DFT results

rhombohedral BiMn₄Se₈ (space group R3̄m); r²SCAN + SOC; magneto-crystalline anisotropy energy density K_MCA: -0.38 MJ/m³; magnetic anisotropy energy (MAE): -0.19 meV per magnetic atom
trigonal TiPtZn (space group P3̄m1); DFT (r2SCAN); principal EFG component Vzz at the Pt site: 6.38 ×10²¹ V/m²; Pt quadrupolar asymmetry parameter ηQ: 0.00
tetragonal La₂RuIrB₂N₂ (space group P4̄m2), 193Ir Mössbauer spectrum; DFT (r2SCAN); quadrupole splitting ΔEQ of Ir: 6.22 mm/s; principal EFG component Vzz at the Ir site: 40.3 ×10²¹ V/m²; Ir quadrupolar asymmetry parameter ηQ: 0.00
tetragonal bismuthyl chloride, vanadium at the Bi position; r²SCAN+rVV10 with HSE06 band edges; classical barrier for nonradiative electron capture in the +1 charge state: 0.16 eV
orthorhombic NbSbO₄ (space group Pna2₁), interstitial Nb, in the growth limit that most favours this defect; r²SCAN with HSE06 band edges (remark: further charges may be stable); E_form at the VBM (q = -1): 8.53 eV
monoclinic Ba₂Pt₃IrO₁₂ (space group C2/m); DFT (r2SCAN); Ir quadrupolar coupling magnitude: 669 MHz; maximum iridium nuclear quadrupole resonance (NQR) frequency: 341 MHz
cubic calcium scandium silicate (space group Ia3̄d), 300 K; DFT (r2SCAN); lattice thermal conductivity: 5.9 W m⁻¹ K⁻¹; κ_lat without phonon-isotope scattering: 5.9 W m⁻¹ K⁻¹; lattice thermal conductivity at a grain size of 100 nm: 4.2 W m⁻¹ K⁻¹; lattice component of thermal diffusivity: 2.3 mm²/s; CV per unit volume: 2.51 MJ/(m³ K); mode-heat-capacity-weighted average anharmonic linewidth as a percentage of frequency: 1.1
tetragonal CuAuAl₄ (space group P4/mmm), 197Au Mössbauer spectrum; DFT (r2SCAN); quadrupole splitting ΔEQ of Au: -1.01 mm/s; principal EFG component Vzz at the Au site: -9.48 ×10²¹ V/m²; Au quadrupolar asymmetry parameter ηQ: 0.00
tetragonal Mg₂PtAu (space group P4/mmm), 197Au Mössbauer spectrum; DFT (r2SCAN); quadrupole splitting ΔEQ of Au: 0.19 mm/s; principal EFG component Vzz at the Au site: 1.76 ×10²¹ V/m²; Au quadrupolar asymmetry parameter ηQ: 0.00
orthorhombic Ba₇Pd₂Ag₂ (space group Imm2); DFT (r2SCAN); principal EFG component Vzz at the Pd site: 5.33 ×10²¹ V/m²; Pd quadrupolar asymmetry parameter ηQ: 0.33; Pd quadrupolar coupling magnitude: 85.0 MHz; maximum palladium nuclear quadrupole resonance (NQR) frequency: 25.0 MHz
orthorhombic NaAuUSe₃ (space group Cmcm), 197Au Mössbauer spectrum; r²SCAN+rVV10; quadrupole splitting ΔEQ of Au: -0.99 mm/s; principal EFG component Vzz at the Au site: -9.13 ×10²¹ V/m²; Au quadrupolar asymmetry parameter ηQ: 0.36
orthorhombic platinum(IV) fluoride (space group Fdd2), Mn at the Pt position; r²SCAN with HSE06 band edges; (−1/0) charge transition level below the CBM: 0.47 eV
trigonal zinc(II) sulfide (space group P3m1), electrons; HSE06 + SOC; Seebeck coefficient at 300 K and a carrier concentration of 1e+18 cm⁻³: -286 μV K⁻¹; Seebeck coefficient at 300 K and a carrier concentration of 1e+19 cm⁻³: -114 μV K⁻¹; Seebeck coefficient at 300 K and a carrier concentration of 1e+20 cm⁻³: -29 μV K⁻¹
tetragonal Sc₂IrGe₂ (space group P4/mbm), 193Ir Mössbauer spectrum; DFT (r2SCAN); quadrupole splitting ΔEQ of Ir: -0.17 mm/s; principal EFG component Vzz at the Ir site: -1.10 ×10²¹ V/m²; Ir quadrupolar asymmetry parameter ηQ: 0.00
rhombohedral SrCaCuAl (space group R3m); r²SCAN+rVV10; principal EFG component Vzz at the Al site: 2.54 ×10²¹ V/m²; Al quadrupolar asymmetry parameter ηQ: 0.00; Al quadrupolar coupling magnitude: 9.00 MHz; maximum aluminum nuclear quadrupole resonance (NQR) frequency: 2.70 MHz
Ca2MnCrO6 (space group P-1); r²SCAN+U; net spin moment: 0.10 Bohr magnetons per atom